Computed values

* Ba₄Hf₃O₁₀ [I4/mmm, no. 139], -1% uniaxial strain parallel to [001]: DFT (r2SCAN) electron effective mass m* 0.51 m₀
* C₁₂H₄N₂Se₂ [P1̄, no. 2]: SG4 electron effective mass m* 1.85 m₀
* KZnAs [P63/mmc]: TASK electron effective mass m* 0.11 m₀
* SrTiAs2O8 [C2/c]: DFT (PBEsol) electron effective mass m* 1.35 m₀
* C₂₄H₂₂N₂O₄ [P1̄, no. 2], at a pressure of 1.5 GPa: HSE06+D3(BJ) electron effective mass m* 1.51 m₀
* ZrSnPtS₆ [P3m1, no. 156]: rev-vdW-DF2 electron effective mass m* 0.53 m₀
* C₁₈H₁₂F₄ [P1̄, no. 2]: r2SCAN+rVV10 (remark: doubtful) electron effective mass m* 1.75 m₀
* AgCdAsS₄ [I4̄, no. 82]: DFT-LDA electron effective mass m* 0.27 m₀